## gaseous AlH2(NH3), name: amminedihydridoaluminium
binary-encounter-Bethe (BEB) theory on G0W0 levels//ωB97X-D3(BJ) results
remark: this method missed its lab check
maximum total EI cross section: 8.23 Å²

## zinc-blende GaAs [F-43m], Ga on As's site next to S on As's site, charge +1, spin 1, about Cs symmetry, nucleus: Ga with 1 Ga at 2.39 Å, 2 As at 2.47 Å and 1 S at 2.50 Å, 2.39 Å from the atom with the most spin
PBEsol on HSE06 geometries results
remark: the ground state is unsure
Voronoi spin population of the atom: 0.015 electrons

## ZrSi$_2$ [No. 63], Sc diffusing by the vacancy mechanism, on Zr's site, paired with a vacancy of Zr, axes c < a < b
PBEsol on r2SCAN geometries results
remark: not checked against measurements; activation energies built on it missed their lab check
energy barrier for migration parallel to [100]: 5.19 eV
upper-bound migration barrier for diffusion in the (010) plane: 5.39 eV
upper bound on the migration barrier for three-dimensional diffusion: 5.64 eV
highest saddle-point energy for solute jumps, relative to the most stable solute–vacancy pair: 5.13 eV

## Ge(111) surface with each topmost Ge atom bonded to one H atom, etch step (*Ge)GeHF2 + HCl(g) → *GeH + GeHClF2(g) (HCl breaking the last Ge-Ge back bond), 1.25 nm² cell
r2SCAN+rVV10 results
remark: its k-points omit Γ, so the gap may be too wide
vacuum-aligned lowest unoccupied level of the product slab, free of gaseous products: -3.20 eV

## CCHCH$_2$CHCCH$_2$CH$_2$CO/Pt(111)
r2SCAN+rVV10//rev-vdW-DF2 results
remark: the same calculation in rev-vdW-DF2 missed its lab check
formation energy relative to CH$_4$(g), H$_2$O(g) and H$_2$(g): 7.47 eV

## amorphous In-Ga oxide (In:Ga = 2:1), In atom (bonded to 6 O; to 5 O without the defect; 3.58 Å from the defect) at an O vacancy (charge +2; the missing O was bonded to 2 In and 1 Ga; nearest metals Ga at 1.9 Å, In at 2.5 Å, In at 2.8 Å, In at 3.2 Å and In at 3.6 Å)
r²SCAN results
remark: not checked against measurements; a learned potential made the glass; includes a lasting rearrangement of the glass; without the cell's charged background, about 0.2 eV higher per unit of positive charge; with the core hole its sign may differ
In 1s BE shift (initial state only) vs. mean In BE of the defect-free film: -0.17 eV
defect-induced initial-state shift in the In 1s binding energy of the same atom: -0.09 eV

## MgF2(110), ligand transfer F* + Si(CH3)3(NMe2) → NMe2* + SiF(CH3)3, which hands NMe2 to a top Mg atom (originally bonded to 5 F), 1.58 nm² cell
r2SCAN+rVV10 results
zero-point vibrational energy correction to the barrier from the adsorbed state: -0.02 eV
zero-point energy correction to the transition-state energy, relative to the separated reactants: -0.04 eV
ZPVE correction to the adsorption energy before reaction: -0.02 eV
reaction ZPE change, ΔZPE_rxn (separated products minus separated reactants): -0.02 eV

## O vacancy with Mg in place of Hf beside it near the interface of monoclinic HfO2(001) on amorphous SiO2, 0.7 Å into the monoclinic HfO2 from interface 1
HSE results
remark: one site in one model; a hybrid's energy for a metal is a doubtful reference; not checked against measurements
passivation reaction energy (negative if exothermic) exchanging atoms with hcp Mg and hcp Hf (Fermi level at mid-gap of monoclinic HfO2): 2.34 eV

## gaseous Sn(CH2tBu)Cl3, name: trichloro(neopentyl)tin
binary-encounter-Bethe (BEB) theory on G0W0 levels//ωB97X-D3(BJ) results
remark: not checked against measurements
total EI cross section (12 eV): 0.238 Å²
total EI cross section (15 eV): 3.36 Å²
total EI cross section (20 eV): 10.1 Å²
total EI cross section (30 eV): 19.4 Å²
total EI cross section (50 eV): 26.6 Å²
total EI cross section (70 eV): 27.8 Å²

## RhSi [No. 62], Nb diffusing by the vacancy mechanism, on Rh's site, paired with a vacancy of Rh, axes b < a < c
PBEsol on r2SCAN geometries results
remark: not checked against measurements; may not be converged with the cell's size
solute–vacancy binding energy (positive = attractive): 0.35 eV

## amorphous In-Ga-Zn oxide (In:Ga:Zn = 1:3:2), Ga atom (neighbours O at 1.88, 1.90, 1.98, 1.99 and 2.08 Å; nearest metal Ga at 2.95 Å; 2.54 Å from the defect) at interstitial H (charge +1; as a hydroxyl; nearest metals Ga at 2.5 Å, Ga at 2.5 Å, Ga at 3.3 Å, Zn at 3.4 Å and Ga at 3.5 Å)
LAK on r2SCAN geometries results
remark: such values missed their lab check; a learned potential made the glass
⁷¹Ga quadrupole coupling constant (C_Q): -13.2 MHz
asymmetry η$_Q$ of the quadrupole coupling tensor: 0.61

## Si, Se-vacancy complex, in its lowest form at each charge
r²SCAN results
lowest principal value of the force dipole tensor at defect charge q = +1, Fermi level at the top of the valence band (positive when it dilates the crystal): -18.3 eV
middle eigenvalue of the elastic dipole tensor, charge state +1, E$_F$ at the valence band maximum (positive for lattice expansion): -3.1 eV
P$_{max}$(q = +1, E$_F$ = E$_{VBM}$), largest eigenvalue of the elastic dipole tensor (positive = expansion): 3.5 eV